Relaxed structures from a DFT study of these cases:
- N on Si's site with added H near the interface of nitrided SiO2 on 4H-SiC(11-20)
- N on Si's site near the interface of nitrided SiO2 on 4H-SiC(11-20)

They can include metastable forms and reference structures, such as a clean host or a free molecule. Learned potentials proposed many of the starting structures, and made any amorphous part.

A periodic cell (C68H4N13O60Si106, charge -1), relaxed in HSE06:
251
Lattice="10.6618 0 0 0 10.0772 0 0.2082 1.0451 27.3764" pbc="T T T"
Si 2.634 0.165 0.63
C 2.722 2.126 0.59
Si 0.948 2.877 0.669
Si 9.951 5.384 0.704
Si 6.2 7.811 0.745
C 6.303 9.685 0.732
Si 8.013 0.402 0.754
Si 6.26 2.847 0.815
Si 4.59 5.278 0.811
Si 0.94 7.838 0.799
N 7.846 2.148 0.938
N 0.874 4.639 0.876
N 6.21 4.598 0.925
N 4.63 7.029 0.935
N 10.016 7.131 0.926
N 1.007 9.599 0.878
C 8.934 4.662 2.14
C 3.62 9.651 2.15
Si 0.077 0.232 2.2
Si 5.377 0.256 2.232
C 0.038 2.122 2.154
Si 3.58 2.737 2.229
Si 8.909 2.771 2.202
C 3.58 4.635 2.243
Si 1.817 5.266 2.229
Si 7.164 5.277 2.226
C 1.879 7.147 2.241
C 7.209 7.164 2.178
Si 3.651 7.744 2.236
Si 8.984 7.792 2.209
C 8.964 9.695 2.175
C 5.343 2.138 2.27
Si 2.72 0.211 3.736
C 2.69 2.11 3.745
Si 0.916 2.745 3.746
Si 9.822 5.277 3.747
Si 8.069 0.241 3.758
C 8.062 2.144 3.768
Si 6.27 2.76 3.787
C 0.934 4.638 3.765
C 6.285 4.654 3.778
Si 4.495 5.267 3.786
C 4.521 7.168 3.788
C 9.832 7.178 3.771
Si 0.959 7.787 3.778
Si 6.301 7.791 3.765
C 0.939 9.68 3.761
C 6.287 9.683 3.754
Si 0.059 0.232 5.307
Si 5.395 0.23 5.303
C 0.047 2.126 5.289
C 5.379 2.125 5.302
Si 3.598 2.742 5.295
Si 8.937 2.755 5.309
C 3.604 4.633 5.303
C 8.939 4.645 5.285
Si 1.828 5.266 5.305
Si 7.165 5.276 5.313
C 1.844 7.163 5.304
C 7.177 7.17 5.304
Si 3.623 7.789 5.316
Si 8.95 7.793 5.312
C 3.615 9.678 5.281
C 8.945 9.682 5.293
C 2.713 2.124 6.829
C 8.046 2.129 6.836
Si 0.939 2.749 6.833
Si 6.269 2.752 6.839
C 0.941 4.638 6.831
C 6.276 4.642 6.835
Si 4.499 5.269 6.842
Si 9.831 5.275 6.833
C 4.506 7.164 6.843
C 9.836 7.169 6.839
Si 0.95 7.789 6.842
C 0.947 9.678 6.84
C 6.278 9.678 6.839
Si 2.722 10.307 6.835
Si 8.055 10.312 6.839
Si 6.282 7.79 6.855
C 5.377 2.121 8.352
C 10.712 2.125 8.363
Si 3.605 2.749 8.376
Si 8.935 2.751 8.379
C 3.606 4.64 8.363
C 8.94 4.64 8.359
Si 1.831 5.27 8.37
Si 7.167 5.278 8.376
C 1.837 7.165 8.363
C 7.175 7.168 8.387
Si 3.616 7.789 8.384
Si 8.944 7.792 8.386
C 3.608 9.677 8.368
C 8.946 9.68 8.367
Si 5.383 10.309 8.384
Si 10.722 10.309 8.39
C 2.708 2.121 9.908
C 8.041 2.128 9.906
Si 0.936 2.745 9.907
Si 6.26 2.762 9.883
C 0.94 4.636 9.894
C 6.271 4.632 9.879
Si 4.505 5.275 9.896
Si 9.825 5.27 9.904
C 4.523 7.171 9.896
C 9.83 7.163 9.909
Si 0.961 7.786 9.91
Si 6.299 7.794 9.95
C 0.949 9.675 9.936
C 6.277 9.686 9.921
Si 2.736 10.305 9.927
Si 8.051 10.308 9.906
C 10.713 2.115 11.433
C 5.362 2.174 11.392
Si 3.59 2.771 11.441
C 3.614 4.648 11.415
C 8.94 4.621 11.429
Si 7.157 5.249 11.422
Si 1.845 5.27 11.422
C 1.895 7.175 11.406
Si 8.912 7.794 11.435
C 8.911 9.692 11.449
Si 5.408 10.374 11.429
Si 8.934 2.746 11.455
C 7.1 7.139 11.529
Si 3.712 7.795 11.472
C 3.646 9.697 11.465
Si 10.706 10.299 11.489
C 6.362 7.365 12.831
Si 6.255 2.753 12.948
Si 9.848 5.284 12.935
C 9.908 7.172 12.941
N 6.295 10.088 12.912
C 2.672 2.143 13.028
C 8.043 2.156 13.017
Si 0.896 2.717 13
C 0.94 4.628 12.963
C 6.265 4.606 12.97
Si 4.508 5.277 12.965
C 4.837 7.155 12.952
Si 1.037 7.791 12.952
Si 2.722 10.334 13.001
Si 8.029 10.348 12.976
C 0.958 9.672 13.079
N 7.222 7.093 14.016
N 2.167 7.113 14.137
N 10.577 1.994 14.307
N 5.227 2.198 14.265
N 3.498 4.628 14.294
Si 8.812 7.816 14.316
N 8.949 9.585 14.286
Si 5.39 10.532 14.31
Si 3.645 2.893 14.45
Si 1.912 5.407 14.369
Si 7.219 5.365 14.376
Si 3.771 7.82 14.363
C 3.741 9.69 14.421
Si 9.003 2.778 14.501
C 8.994 4.663 14.508
Si 10.555 10.316 14.528
H 3.273 9.998 15.365
O 6.381 10.122 15.513
O 0.888 5.306 15.668
O 9.435 7.119 15.684
H 8.423 2.282 15.769
O 6.473 4.969 15.767
Si 9.929 5.551 15.849
O 4.258 7.337 15.847
O 3.135 2.537 15.982
O 0.381 9.894 16.065
O 4.165 4.696 17.103
Si 6.405 10.035 17.094
Si 5.747 5.071 17.177
Si 3.343 3.339 17.383
O 9.548 5.109 17.368
Si 4.663 7.613 17.37
O 5.154 9.14 17.574
O 7.771 9.363 17.574
O 6.409 1.43 17.713
Si 0.519 9.983 17.685
O 5.844 6.574 17.753
O 0.418 1.454 18.109
O 1.917 3.595 18.075
O 6.417 4.014 18.197
O 1.936 9.433 18.248
O 3.436 7.36 18.395
O 4.229 2.521 18.478
O 10.071 9.177 18.566
Si 5.838 2.583 18.655
Si 9.872 5.045 18.938
Si 0.943 2.684 18.987
Si 8.518 9.306 18.991
O 0.442 6.039 19.303
Si 2.749 8.503 19.295
O 10.305 3.553 19.384
O 7.894 8.048 19.789
O 8.626 5.517 19.874
O 8.258 10.606 19.934
O 3.944 9.297 20.039
O 6.312 2.351 20.168
O 1.771 2.206 20.291
O 1.808 7.888 20.467
Si 0.667 6.786 20.719
Si 8.443 6.881 20.742
Si 7.195 1.236 20.931
O 9.912 7.41 21.209
Si 4.551 9.793 21.443
O 6.126 10.19 21.432
Si 2.333 1.853 21.744
O 3.715 1.041 21.795
O 1.028 5.722 21.895
O 7.483 6.638 22.014
O 8.034 1.997 22.096
O 1.169 0.992 22.486
O 4.317 8.617 22.529
O 2.67 3.163 22.642
O 9.68 4.129 22.663
O 7.003 4.247 22.938
Si 8.316 3.293 23.032
Si 0.182 5.171 23.164
Si 6.852 5.827 23.279
O 5.316 6.34 23.537
Si 4.939 7.912 23.836
O 10.19 6.377 23.989
O 6.39 8.55 24.08
Si 1.015 10.865 24.081
Si 2.325 3.403 24.203
O 1.218 4.559 24.232
O 1.892 9.609 24.546
O 10.128 10.746 24.451
O 8.559 2.787 24.557
O 7.7 6.008 24.656
O 1.642 2.08 24.825
O 7.557 10.527 25.036
O 3.597 3.753 25.116
Si 9.105 6.672 25.128
O 3.991 8.245 25.119
O 8.884 8.269 25.068
Si 8.882 1.348 25.206
Si 7.429 8.941 25.225
Si 2.84 9.185 25.784
O 9.542 6.137 26.591
O 6.907 8.408 26.648
O 3.385 10.495 26.633
Si 4.042 3.992 26.651
O 9.153 1.341 26.791
H 0.422 3.617 26.804
O 1.886 8.377 26.81
O 5.592 3.472 26.858
O 4.116 5.617 26.875
H 5.969 11.076 27.221

A periodic cell (C68H5N13O60Si106, charge +3, net moment 1 μB), relaxed in r2SCAN:
252
Lattice="10.6618 0 0 0 10.0772 0 0.2082 1.0451 27.3764" pbc="T T T"
Si 2.637 0.18 0.571
C 2.724 2.139 0.551
Si 0.943 2.884 0.616
Si 8.021 0.41 0.707
Si 9.943 5.396 0.659
Si 6.202 7.826 0.695
C 6.304 9.7 0.696
Si 6.265 2.865 0.763
Si 4.584 5.299 0.758
Si 0.935 7.846 0.753
N 7.847 2.159 0.911
N 0.868 4.646 0.856
N 6.206 4.616 0.901
N 4.629 7.048 0.911
N 10.012 7.143 0.905
N 1.012 9.609 0.861
C 0.04 2.134 2.132
C 8.937 4.676 2.124
C 3.615 9.667 2.127
Si 0.074 0.247 2.163
Si 5.377 0.274 2.187
C 5.348 2.156 2.243
Si 3.573 2.752 2.181
Si 8.904 2.787 2.165
C 3.584 4.65 2.216
Si 1.812 5.281 2.192
Si 7.161 5.298 2.189
C 1.873 7.16 2.223
C 7.203 7.181 2.159
Si 3.646 7.764 2.193
Si 8.981 7.809 2.173
C 8.96 9.708 2.157
Si 2.721 0.226 3.701
Si 8.071 0.257 3.726
C 2.697 2.125 3.723
Si 0.911 2.758 3.712
Si 9.815 5.292 3.717
Si 0.958 7.801 3.75
Si 6.299 7.808 3.731
C 0.938 9.691 3.745
C 6.283 9.698 3.728
C 8.063 2.158 3.752
Si 6.264 2.777 3.755
C 0.936 4.649 3.751
C 6.288 4.669 3.764
Si 4.487 5.283 3.753
C 4.515 7.181 3.769
C 9.828 7.188 3.756
Si 0.061 0.246 5.28
Si 5.395 0.246 5.268
C 0.052 2.138 5.277
C 5.382 2.141 5.293
Si 3.595 2.758 5.268
Si 8.935 2.769 5.284
C 3.607 4.647 5.292
C 8.942 4.657 5.278
Si 1.822 5.279 5.283
Si 7.161 5.292 5.292
C 1.838 7.175 5.295
C 7.171 7.183 5.296
Si 3.618 7.805 5.285
Si 8.949 7.808 5.288
C 3.612 9.693 5.266
C 8.943 9.695 5.281
C 2.718 2.139 6.823
C 8.05 2.142 6.833
Si 0.938 2.763 6.815
Si 6.271 2.769 6.822
C 0.942 4.65 6.83
C 6.277 4.658 6.84
Si 4.493 5.283 6.824
Si 9.828 5.285 6.818
C 4.5 7.179 6.836
C 9.83 7.178 6.837
Si 0.945 7.804 6.822
Si 6.276 7.807 6.83
C 0.946 9.691 6.832
C 6.277 9.692 6.818
Si 2.721 10.324 6.809
Si 8.056 10.326 6.815
Si 5.384 10.33 8.338
C 5.383 2.146 8.364
C 10.718 2.138 8.366
Si 3.603 2.767 8.363
Si 8.942 2.762 8.363
C 8.941 4.649 8.368
C 3.606 4.655 8.368
Si 1.826 5.282 8.36
Si 7.168 5.28 8.37
C 1.826 7.178 8.366
C 7.172 7.175 8.401
Si 3.603 7.809 8.355
Si 8.946 7.805 8.367
C 3.608 9.697 8.361
C 8.946 9.69 8.363
Si 10.722 10.323 8.369
C 2.716 2.144 9.921
C 8.048 2.136 9.913
Si 0.934 2.76 9.905
Si 6.273 2.757 9.894
C 0.94 4.65 9.909
C 6.274 4.661 9.921
Si 4.496 5.284 9.891
Si 9.821 5.271 9.904
C 4.506 7.183 9.897
C 9.811 7.168 9.926
Si 0.954 7.802 9.901
Si 6.256 7.824 9.902
C 0.949 9.689 9.929
C 6.282 9.692 9.873
Si 2.72 10.326 9.9
Si 8.063 10.322 9.889
C 5.392 2.115 11.434
C 3.635 4.669 11.444
Si 1.843 5.267 11.432
C 1.874 7.177 11.424
Si 3.657 7.824 11.42
C 8.957 9.693 11.437
Si 5.388 10.286 11.384
C 10.709 2.137 11.453
Si 8.92 2.736 11.46
Si 3.597 2.76 11.464
C 8.916 4.651 11.461
Si 7.135 5.271 11.467
Si 8.968 7.824 11.461
C 3.609 9.7 11.453
Si 10.736 10.318 11.477
C 7.088 7.242 11.58
N 6.301 7.814 12.851
C 6.306 9.512 12.913
C 2.682 2.147 13.05
C 8.006 2.078 13.039
Si 0.903 2.727 13.019
Si 6.254 2.712 12.977
C 0.948 4.63 12.988
C 6.263 4.611 13.016
Si 4.515 5.284 12.994
Si 9.858 5.27 12.963
C 4.748 7.24 12.987
C 9.905 7.166 12.98
Si 1.05 7.803 12.977
Si 2.719 10.343 13.011
Si 8.091 10.254 12.988
C 0.967 9.683 13.087
N 7.17 7.262 14.138
N 2.162 7.093 14.172
N 10.581 2.017 14.332
N 5.257 2.07 14.258
N 3.533 4.626 14.311
N 9.031 9.604 14.344
Si 7.213 5.27 14.436
Si 1.916 5.376 14.413
Si 8.992 7.888 14.396
Si 5.36 10.381 14.389
Si 8.984 2.732 14.544
Si 3.67 2.854 14.484
C 8.976 4.662 14.531
Si 3.701 7.845 14.488
C 3.658 9.685 14.487
Si 10.639 10.348 14.588
H 6.612 7.622 14.924
H 3.164 10.026 15.408
O 6.383 9.961 15.553
O 0.878 5.284 15.692
O 9.428 7.1 15.745
H 8.4 2.26 15.815
O 6.449 5.114 15.815
Si 9.926 5.508 15.933
O 4.36 7.347 15.878
O 3.172 2.529 16
O 0.462 9.872 16.077
O 4.16 4.698 17.115
Si 6.419 10.016 17.166
Si 5.728 5.089 17.274
Si 3.346 3.33 17.435
O 9.506 5.052 17.405
Si 4.651 7.628 17.468
O 6.409 1.457 17.638
O 5.142 9.154 17.636
O 7.793 9.342 17.59
Si 0.542 9.982 17.734
O 5.834 6.589 17.844
O 0.372 1.463 18.074
O 1.896 3.578 18.06
O 6.445 3.997 18.194
O 1.974 9.485 18.282
O 3.364 7.355 18.38
O 4.249 2.519 18.506
O 10.094 9.127 18.552
Si 5.864 2.56 18.675
Si 0.931 2.661 19
Si 9.848 5.016 19.004
Si 8.546 9.263 19.024
O 0.408 6.041 19.297
Si 2.734 8.508 19.342
O 10.3 3.527 19.418
O 7.885 8.002 19.774
O 8.586 5.477 19.906
O 8.296 10.574 19.94
O 3.98 9.235 20.053
O 1.797 2.142 20.247
O 6.358 2.298 20.161
O 1.768 7.899 20.478
Si 0.645 6.776 20.734
Si 8.414 6.854 20.776
Si 7.229 1.186 20.961
O 9.886 7.393 21.222
O 6.157 10.134 21.433
Si 4.574 9.759 21.464
Si 2.353 1.818 21.722
O 3.75 1.029 21.763
O 1.03 5.693 21.876
O 7.445 6.626 22.033
O 8.054 1.953 22.12
O 1.189 0.95 22.453
O 2.657 3.149 22.598
O 9.68 4.106 22.626
O 4.303 8.597 22.55
O 6.999 4.211 22.934
Si 8.325 3.273 23.032
Si 0.182 5.138 23.147
Si 6.83 5.785 23.292
O 5.298 6.302 23.563
Si 4.947 7.88 23.842
O 10.186 6.351 23.964
Si 1.032 10.831 24.05
O 6.4 8.531 24.058
Si 2.324 3.378 24.163
O 1.208 4.525 24.227
O 10.146 10.716 24.433
O 1.91 9.57 24.518
O 8.591 2.789 24.565
O 7.688 5.978 24.666
O 1.672 2.042 24.803
O 8.9 8.254 25.048
O 7.571 10.523 25.037
O 3.606 3.745 25.068
Si 9.099 6.652 25.093
O 4.024 8.216 25.149
Si 8.908 1.335 25.181
Si 7.446 8.931 25.189
Si 2.857 9.165 25.752
Si 4.045 4.003 26.588
O 9.532 6.122 26.574
O 6.926 8.395 26.627
O 3.396 10.486 26.612
O 9.19 1.332 26.779
O 5.594 3.483 26.824
H 0.398 3.616 26.767
O 4.106 5.629 26.839
O 1.901 8.365 26.798
H 5.983 11.084 27.172

A periodic cell (C68H5N13O60Si106, charge +3, net moment 1 μB), relaxed in r2SCAN:
252
Lattice="10.6618 0 0 0 10.0772 0 0.2082 1.0451 27.3764" pbc="T T T"
Si 2.63 0.184 0.572
C 2.716 2.148 0.556
Si 0.935 2.893 0.617
Si 8.012 0.423 0.709
Si 9.932 5.409 0.662
Si 6.194 7.838 0.699
C 6.294 9.713 0.701
Si 6.257 2.879 0.77
Si 4.573 5.313 0.761
Si 0.928 7.857 0.758
N 7.838 2.173 0.92
N 6.195 4.629 0.912
N 0.856 4.656 0.867
N 4.62 7.061 0.915
N 10.002 7.154 0.91
N 1.002 9.619 0.862
C 0.03 2.147 2.137
C 8.928 4.689 2.132
C 3.606 9.681 2.132
Si 0.067 0.259 2.166
Si 5.368 0.286 2.193
Si 3.564 2.765 2.184
Si 8.897 2.801 2.171
C 3.575 4.662 2.223
Si 1.804 5.298 2.197
Si 7.153 5.314 2.196
C 1.863 7.174 2.23
C 7.193 7.196 2.167
Si 3.636 7.778 2.198
Si 8.972 7.824 2.179
C 8.951 9.723 2.161
C 5.339 2.169 2.252
Si 2.712 0.24 3.705
Si 8.063 0.271 3.732
C 2.689 2.139 3.729
Si 0.903 2.773 3.715
Si 9.807 5.309 3.723
Si 6.289 7.823 3.735
C 0.929 9.706 3.75
C 6.276 9.713 3.734
C 8.056 2.173 3.76
Si 6.258 2.792 3.762
C 0.926 4.662 3.758
C 6.279 4.684 3.772
Si 4.48 5.299 3.757
C 4.506 7.196 3.773
C 9.818 7.205 3.763
Si 0.948 7.816 3.755
Si 0.053 0.262 5.285
Si 5.386 0.264 5.271
C 0.045 2.154 5.284
C 5.375 2.158 5.302
Si 3.588 2.776 5.272
Si 8.929 2.787 5.291
C 3.599 4.663 5.298
C 8.935 4.674 5.288
Si 1.814 5.296 5.288
Si 7.155 5.309 5.299
C 1.828 7.192 5.301
C 7.163 7.201 5.299
Si 3.607 7.821 5.286
Si 8.941 7.825 5.295
C 3.604 9.709 5.272
C 8.935 9.712 5.289
Si 2.709 0.267 6.81
Si 8.051 0.268 6.825
C 2.711 2.157 6.829
C 8.044 2.161 6.844
Si 0.93 2.782 6.822
Si 6.267 2.79 6.829
C 0.934 4.667 6.836
C 6.27 4.678 6.85
Si 4.486 5.3 6.828
Si 9.82 5.303 6.829
C 4.489 7.197 6.837
C 9.819 7.197 6.847
Si 0.933 7.821 6.825
Si 6.263 7.828 6.824
C 0.937 9.708 6.838
C 6.269 9.712 6.824
Si 3.58 7.829 8.344
Si 5.373 10.361 8.335
C 5.378 2.171 8.373
C 10.711 2.156 8.373
Si 3.595 2.789 8.368
Si 8.936 2.782 8.378
C 3.598 4.675 8.37
C 8.936 4.669 8.382
Si 1.814 5.298 8.369
Si 7.164 5.299 8.385
C 1.808 7.196 8.372
C 7.164 7.195 8.394
Si 8.939 7.825 8.379
C 3.6 9.716 8.368
C 8.935 9.709 8.375
Si 10.711 10.343 8.377
C 2.709 2.168 9.926
C 8.043 2.157 9.929
Si 0.921 2.78 9.918
Si 6.275 2.792 9.907
C 0.932 4.668 9.916
C 6.276 4.696 9.941
Si 4.492 5.299 9.893
Si 9.808 5.29 9.931
C 4.492 7.203 9.891
C 9.778 7.188 9.95
Si 0.922 7.82 9.906
Si 6.227 7.86 9.854
C 0.933 9.707 9.935
C 6.273 9.718 9.884
Si 8.063 10.346 9.911
Si 2.697 10.356 9.897
C 5.394 2.161 11.445
C 3.648 4.695 11.446
Si 1.843 5.277 11.442
C 1.848 7.188 11.417
Si 3.592 7.856 11.371
Si 5.353 10.357 11.359
C 10.7 2.153 11.464
Si 8.905 2.748 11.496
Si 3.593 2.79 11.474
C 8.906 4.677 11.488
Si 7.114 5.306 11.524
Si 8.944 7.847 11.512
C 3.596 9.726 11.452
C 8.948 9.707 11.457
Si 10.725 10.331 11.498
C 6.995 7.316 11.634
N 6.074 7.98 12.588
C 4.782 7.325 12.922
C 6.253 9.445 12.877
C 2.682 2.164 13.046
Si 0.903 2.734 13.035
Si 6.276 2.748 13.017
C 0.965 4.638 12.988
Si 4.573 5.305 12.987
Si 9.867 5.274 13.001
C 9.887 7.163 13.003
Si 1.026 7.795 12.989
Si 8.094 10.21 13.04
Si 2.698 10.362 13.02
C 8.009 2.06 13.077
C 6.319 4.653 13.085
C 0.96 9.678 13.087
N 5.245 2.062 14.243
N 2.167 7.083 14.156
N 10.601 1.989 14.335
N 3.586 4.642 14.289
Si 1.971 5.358 14.407
N 9.045 9.544 14.383
Si 5.331 10.382 14.373
Si 3.685 2.869 14.48
Si 3.69 7.866 14.46
C 3.633 9.699 14.493
Si 9.023 2.727 14.586
C 9.072 4.629 14.589
Si 7.315 5.299 14.603
Si 9.056 7.784 14.568
Si 10.633 10.324 14.603
N 7.5 7.03 14.661
H 6.761 7.537 15.132
H 3.137 10.036 15.413
O 6.403 9.993 15.502
O 1.049 5.111 15.732
H 8.444 2.225 15.847
O 6.454 4.759 15.849
O 9.946 7.1 15.768
O 4.37 7.318 15.815
O 3.159 2.538 15.981
Si 10.115 5.464 15.965
O 0.498 9.872 16.082
Si 6.456 10.005 17.121
O 4.153 4.668 17.155
Si 5.744 4.989 17.281
Si 3.332 3.301 17.437
O 9.604 5.005 17.413
Si 4.705 7.577 17.403
O 7.836 9.34 17.55
O 6.419 1.432 17.638
O 5.198 9.104 17.573
O 5.897 6.532 17.723
Si 0.572 9.943 17.738
O 0.387 1.415 18.111
O 1.891 3.539 18.08
O 6.395 3.966 18.326
O 2.01 9.438 18.268
O 3.44 7.324 18.355
O 4.224 2.437 18.478
O 10.12 9.087 18.551
Si 5.832 2.497 18.699
Si 0.944 2.616 19.026
Si 9.898 4.977 19.017
Si 8.566 9.236 18.998
O 0.462 5.995 19.314
Si 2.793 8.468 19.317
O 10.321 3.486 19.463
O 7.904 7.967 19.738
O 8.628 5.454 19.9
O 8.296 10.532 19.933
O 4.031 9.207 20.038
O 6.296 2.19 20.186
O 1.828 2.1 20.263
O 1.826 7.863 20.46
Si 0.685 6.761 20.732
Si 8.446 6.836 20.755
Si 7.232 1.126 20.969
O 9.918 7.384 21.199
Si 4.597 9.713 21.468
O 6.188 10.063 21.482
Si 2.378 1.779 21.736
O 3.768 0.977 21.782
O 1.056 5.694 21.896
O 7.477 6.616 22.02
O 8.067 1.932 22.1
O 1.2 0.931 22.47
O 2.686 3.112 22.61
O 9.692 4.097 22.617
O 4.297 8.55 22.55
O 7.013 4.197 22.909
Si 8.336 3.256 23.007
Si 0.193 5.126 23.147
Si 6.849 5.771 23.271
O 5.317 6.279 23.559
Si 4.947 7.851 23.846
O 10.202 6.336 23.975
O 6.394 8.515 24.072
Si 1.04 10.817 24.064
Si 2.333 3.357 24.166
O 1.211 4.496 24.225
O 8.594 2.776 24.545
O 1.913 9.552 24.531
O 10.155 10.703 24.454
O 7.699 5.958 24.654
O 1.686 2.024 24.82
O 8.897 8.24 25.048
O 7.575 10.512 25.038
O 3.608 3.744 25.075
Si 9.101 6.639 25.089
Si 8.908 1.331 25.178
O 4.025 8.195 25.157
Si 7.446 8.921 25.192
Si 2.863 9.15 25.761
Si 4.038 4.011 26.592
O 9.523 6.122 26.581
O 6.931 8.399 26.64
O 3.396 10.477 26.624
O 9.177 1.349 26.781
O 5.588 3.493 26.834
H 0.389 3.631 26.769
O 4.097 5.637 26.846
O 1.901 8.361 26.814
H 5.972 11.096 27.176
